compound, space group, system, method, remark, result, expt.
rhombohedral Mg3Ti5C2O4, R-3m, -, r²SCAN, -, V/N 10.9 Å³/atom, -
tetragonal KTl2TaSe4, I-42m, -, r2SCAN+rVV10, -, mass density 6.39 g/cc; E_compound − E_competing phases -6 meV atom⁻¹; cohesive energy 3.99 eV/atom, -
monoclinic La2BN4, C2/m, -, r²SCAN, -, V/N 15.9 Å³/atom, -
trigonal Li3CoF5, P3, -, r2SCAN+U, the magnetic order is undecided, "site magnetic moment (max.) 2.64 μ_B; J_s 0.14 T; lowest energy among non-FM spin configurations, referenced to FM -8 meV per magnetic atom", -
rhombohedral Ca2HgO3, R-3m, temperature: 300, Boltzmann equation in PET-MAD (on a structure that the potential relaxed and DFT didn't), -, "mean free path above which phonons carry half of the heat at room temperature (Boltzmann transport, machine-learned potential) 32.1 nm", -
orthorhombic CaRh2O4, Pmmn, -, r²SCAN, -, mass density 5.93 g/cc; E_compound − E_competing phases 84 meV atom⁻¹; cohesive energy 5.05 eV/atom, -
trigonal LuCuS2, P3m1, -, r²SCAN, without LO-TO splitting, highest Γ-point phonon frequency 347 cm⁻¹, -
HgZnAsO4, P-1, -, r2SCAN+rVV10, -, V/N 15.1 Å³/atom, -
cubic LiCoAs, F-43m, -, r²SCAN, -, V/N 15.6 Å³/atom, -
orthorhombic Cs2Te3, Cmc21, -, r2SCAN+rVV10, -, magnetization M 0.00 μB per atom, -
hexagonal Sr4NiPdCu2, P-6m2, -, "r2SCAN+rVV10, harmonic", -, "min. optical phonon freq. at Γ (DFT-r2SCAN, neg. if imag.) 17 cm⁻¹; r2SCAN maximum zone-center phonon frequency without the nonanalytic correction 220 cm⁻¹; lowest cell-doubling phonon frequency (r2SCAN, negative if imaginary) 11 cm⁻¹; phonon ω_min (r2SCAN, negative if imaginary, else 0) 0 cm⁻¹; highest frequency in the r²SCAN phonon dispersion 229 cm⁻¹; ⟨ω_ph⟩ (r2SCAN) 112 cm⁻¹", -
monoclinic MgAl2S4, C2/m, -, r2SCAN+rVV10, -, mass density 2.75 g/cc; cohesive energy 4.46 eV/atom, -
orthorhombic InTiTaO6, Pna21, -, r²SCAN, -, ΔH_f -2.85 eV/atom, -
La(CN2)F, P63/mmc, -, r²SCAN, -, magnetization M 0.00 μB per atom, -
behoite (Be(OH)2), -, -, r²SCAN, -, ΔH_f -1.83 eV/atom, formation enthalpy = -902.5 kJ/mol (298 K)
tetragonal KAgRe2O8, I-4, -, r2SCAN+rVV10, -, highest zone-centre vibrational wavenumber excluding the longitudinal-optical (LO) shift 990 cm⁻¹; position of the strongest Raman peak between 700 and 1400 cm⁻¹ 971 cm⁻¹; dS/dΩ of the strongest Raman line within 700–1400 cm⁻¹ 537.5 10⁻⁹ per cm and steradian; differential Raman cross-section per unit volume summed over all non-LO lines between 700 and 1400 cm⁻¹ 941.7 10⁻⁹ per cm and steradian; fraction of the full spectrum's integrated Raman intensity due to the strongest line from 700 to 1400 cm⁻¹ 28 %, -